a-In-Zn-O (cation ratio In:Zn = 2:1), In atom (bonded to 5 O; 2.57 Å from the defect) at interstitial H (charge +1; as a hydroxyl; nearest metals In at 2.5 Å, In at 2.6 Å, Zn at 2.7 Å, In at 2.8 Å and Zn at 2.9 Å) / HSE06 on r²SCAN geometries (remark: such values missed their lab check, which had only other elements; a learned potential made the glass) / quadrupole coupling C_Q of ¹¹⁵In: 170 MHz
TiO2(110) (rutile, clean surface), In atom (in C2H6In; bonded to 2 C, and to 2 O of the surface) of the adsorbed product of the step InMe3 → InMe2* + Me*, surface coverage 0.87 nm⁻² / PBEsol ΔSCF on r²SCAN+rVV10 geometries (remark: its lab check passed, but had no case like this; its calibration, in a metal, may not carry over; the product may have lower forms) / core-level In 3d5/2 binding energy (from the vacuum level of the adsorbate-free surface, calibrated to one measured line): 450.50 eV
ScAl in Pm-3m, Ta in solid solution, element-rich limits at μ_i = μ_i(pure element) or where a vacancy formation energy reaches zero, other compounds neglected / PBEsol on r²SCAN geometries (remark: the same calculation in r2SCAN missed its lab check; this route is in doubt) / equilibrium activation energy of diffusion by Al vacancies, from its most stable site (Sc-rich): 3.45 eV / equilibrium activation energy of diffusion by Al vacancies, from its most stable site (Al-rich): 4.61 eV
(101) surface of α-cristobalite SiO2 with 4.9 Q³ silanols/nm², band of the bend of OH bonded to Si (mixed with the Si-O stretch of OH bonded to Si; motion of the slab's own bonds; 2 modes per cell) at the reacting site before the step O-H* + HfBr4 → O-HfBr3* + HBr, computational cell 1.6 nm² in area / rev-vdW-DF2 (remark: not checked against measurements) / infrared intensity (per cell, field normal to the surface): 22 km/mol
non-crystalline In–Ga–Zn oxide with [In]:[Ga]:[Zn] = 5:1:6, O atom (bonded to 2 In and 1 Zn; 3.09 Å from the defect) at an O vacancy (charge 0; the missing O was bonded to 2 In and 1 Ga; nearest metals In at 1.6 Å, Ga at 1.7 Å, In at 2.4 Å, Zn at 3.3 Å and In at 3.6 Å) / r2SCAN (remark: such values missed their lab check; a learned potential made the glass; it may ionize in a larger cell) / quadrupole coupling C_Q of ¹⁷O: 6.30 MHz / field-gradient asymmetry η: 0.51
Ni2Si in Pnma, free-standing 0.74 nm thick (010) film, 4 atomic layers / RPBE on rescaled r²SCAN geometries (remark: this method missed its lab check on elements' work functions) / work function: 4.78 eV
reaction Ru(CH2CHCHCH2)(PhEt)* → Ru(CH2CHCCH2)(PhEt)* + H* on Ru(10-15) precovered with 5.9 O per nm², 1.69 nm² cell, PhEt: ethylbenzene / rev-vdW-DF2 (remark: this method missed its lab check on clean surfaces' barriers; the layer rearranges into a higher form than its reference, and a lower one may exist; the search may have missed a lower arrangement of the layer) / activation barrier from the adsorbed reactant: 0.79 eV / energy of the transition state relative to the gas-phase reactant: -2.16 eV
Ta2N in P-3m1, unsupported (01-11) film with a thickness of 1.87 nm, made, 24-atomic-layer slab, both surfaces Ta-terminated, unrelaxed spacing of 0.18 Å to the subsurface N layer, T = 300 K, transport along [11-2-3] / RPBE on rescaled r²SCAN geometries (remark: not checked against measurements) / ballistic conductance per width: 14.0 G₀/nm / ballistic conductance per cross-sectional area: 0.573 ×10¹⁵ S/m² / ratio to the bulk's ballistic conductance per area: 0.684 / ratio to the bulk's conductivity (at the same constant relaxation time): 0.389
clean Cu(111), surface Cu atom (bonded to 9 Cu, and to C of the adsorbate; 0.1 Å above the adsorbate-free surface's top heavy atom; one of 6 alike) beside the adsorbed product of the step AlMe2* → AlMe* + Me* (earlier: AlMe3 monomer dissociates at its bond to Me), surface coverage 1.14 nm⁻² / RPBE ΔSCF on r²SCAN+rVV10 geometries (remark: its lab check passed, but had no case like this; the product may have lower forms) / core-level Cu 2p3/2 binding energy (from the Fermi level, calibrated to one measured line): 932.62 eV / core-level Cu 2p3/2 binding-energy shift (relative to the substrate's own line): -0.19 eV
zincblende Si0.5Ge0.5, tungsten atom occupying a silicon lattice site, an ordered alloy, charge 0, spin 1, about Td symmetry, nucleus: Si with 4 Ge at 2.40 Å, 3.95 Å from the atom with the most spin, mean of 12 alike / PBEsol on HSE06 geometries / net spin on the atom (in its Voronoi cell): 0.020 electrons
V2AlC in P63/mmc, molybdenum atom occupying a vanadium lattice site / r2SCAN (remark: not checked against measurements) / solution energy (against bulk Mo and bulk V): 0.76 eV
bare Co(0001), ordered monolayer of the carboxylic acid C8H8O2 (R-COOH → RCOO* + ½ H2, R = benzyl), 3.81 molecules per nm², 2 per cell / rev-vdW-DF2 (remark: not checked against measurements) / reaction energy per molecule (from the uncoated surface and the gas, negative if favourable): -1.50 eV / reaction energy per area (from the uncoated surface and the gas, negative if favourable): -5.7 eV/nm² / work function of the uncoated surface: 5.23 eV
TiN in Fm-3m, decohesion at a (100) layer of sulfur atoms substituting for nitrogen, 1 S per 4 primitive 2D cells (2.79 nm⁻²), neutral cell, cleavage plane between layers 2.12 Å apart, both faces expose Ti and N / r²SCAN+rVV10 on r²SCAN geometries (remark: not checked against measurements) / change in the relaxed work of separation per S atom (its segregation energy from the crystal to the new surface, negative if it embrittles): -3.55 eV / relative change in the relaxed work of separation (from the pure crystal's): -44.4 % / relaxed work of separation (both faces together): 1.988 J/m²
monoclinic ZrO2 in P21/c, technetium atom occupying a zirconium lattice site, charge +2, spin 1/2, about C1 symmetry, nucleus: O with 1 Tc at 1.86 Å and 2 Zr at 2.26 to 2.29 Å, 1.86 Å from the atom with the most spin / r²SCAN on HSE06 geometries (remark: in a test radical the isotropic part was over 25% off the all-electron value) / isotropic ¹⁷O hyperfine coupling a: -6.17 MHz / axial ¹⁷O hyperfine coupling b (A∥ = a + 2b): -12.6 MHz
gas-phase ligand exchange MoO2(acac)2 + SiH2I2 → MoO2(acac)I + SiH2IOC(CH3)(CHC(CH3)(O)), acac: acetylacetonate / transition-state theory with Eckart tunneling on r²SCAN-D4//ωB97X-D3(BJ) (remark: not checked against measurements; a far lower saddle may exist) / log10 of the rate constant in cm³ molecule⁻¹ s⁻¹ (100 °C, high-pressure limit): -21.6 / log10 of the rate constant in cm³ molecule⁻¹ s⁻¹ (200 °C, high-pressure limit): -20.6 / log10 of the rate constant in cm³ molecule⁻¹ s⁻¹ (300 °C, high-pressure limit): -19.9 / log10 of the rate constant in cm³ molecule⁻¹ s⁻¹ (400 °C, high-pressure limit): -19.4
monoclinic HfO2, complex of lithium at an interstitial site and a silicon atom occupying a hafnium lattice site, charge +1, atom: O with 1 Si at 1.80 Å, 1 Li at 1.99 Å and 2 Hf at 2.30 to 2.34 Å, 1.8 Å from the defect / PBEsol ΔSCF on r²SCAN geometries (remark: such values missed their lab check) / core-level O 1s binding-energy shift (relative to the same site in the perfect crystal): 0.50 eV / core-level O 1s binding-energy shift (relative to the mean over O's sites in the perfect crystal): 0.26 eV
beta-Ga2O3, complex of a lithium atom occupying a gallium lattice site and a carbon atom occupying an oxygen lattice site, charge +2, at a 6-fold site of Ga, 3-fold site of O and a 4-fold site of O, C1 symmetry, local vibrational mode: the 3rd highest of 3 / HSE06 at r²SCAN's lattice (remark: its lab check passed, but had no case like this; the structure may be metastable in r2SCAN; may lie within the host's longitudinal optical band) / harmonic wavenumber: 846 cm-1
diffusion of the interstitial F along the (211) twin boundary in C11b MoSi2 / r2SCAN (remark: not checked against measurements; some host atoms leave their sites in the lowest form) / migration barrier (along [1-20]): 1.21 eV / migration barrier (along [21-5]): 1.21 eV / migration barrier in the easiest direction minus the bulk's: 0.74 eV / migration barrier in the easiest direction minus the bulk's, plus the segregation energy: -2.15 eV
luzonite-type Ga0.75Al0.25As, erbium atom occupying a gallium lattice site, ordered alloy, under the most favorable growth conditions for the defect, Δμ_Er = -2.62 eV and Δμ_Ga = 0 eV relative to the elemental phases / r²SCAN with HSE06 band edges (remark: the guest's 4f shell is frozen; not checked against measurements) / formation energy with Fermi level at valence band top (charge 0): 2.12 eV / formation energy with Fermi level in mid gap: 2.12 eV
4H-SiC, complex of a magnesium atom occupying a silicon lattice site and a magnesium atom occupying a silicon lattice site, 4H polytype, charge -1, spin 3/2, on the hexagonal site of Si and the quasi-cubic site of Si, about C1 symmetry, nucleus: Mg with 4 C at 2.05 to 2.17 Å, part of the defect, 2.07 Å from the atom with the most spin / PBEsol on HSE06 geometries (remark: the isotropic part lacks core polarization) / isotropic ²⁵Mg hyperfine coupling a: 1.24 MHz / axial ²⁵Mg hyperfine coupling b (A∥ = a + 2b): 0.66 MHz
gaseous AsCl2(hmds), name: (bis(trimethylsilyl)amino)dichloroarsine / binary-encounter-Bethe (BEB) theory on G0W0 levels//ωB97X-D3(BJ) (remark: this method missed its lab check) / peak total electron-impact ionization cross section: 38.8 Å²
IrF6 + (CH3)2NNH2 → Ir(CH3N(CH3)NH)F5 + HF (protonolysis, gas phase) / r²SCAN-D4//ωB97X-D3(BJ) (remark: the same calculation in ωB97M-V missed its lab check on activation energies; strong spin-orbit coupling is left out) / activation enthalpy at 298 K (from separated reactants, quartet path): -45.2 kJ/mol
I/Ge(100), coverage 1.6 I nm⁻², adsorbed on the clean p(2×2) buckled-dimer reconstruction, periodic surface cell, 1.28 nm² in area / RPBE//r²SCAN+rVV10 (remark: r2SCAN+rVV10 missed its lab check on level shifts) / shift of the vacuum level from the unmodified surface (against the potential deep in the slab): 0.39 eV
A-La2O3, complex of the lanthanum vacancy and a fluorine atom occupying an oxygen lattice site, charge -3, spin 1/2, on the O site with 4 La at a mean 2.39 Å, about Cs symmetry, nucleus: La with 7 O at 2.31 to 2.72 Å, 3.96 Å from the atom with the most spin, mean of 2 alike / HSE06 / net spin on the atom (in its Voronoi cell): 0.005 electrons / net d spin on the atom (in its PAW sphere): 0.002 electrons / net f spin on the atom (in its PAW sphere): 0.002 electrons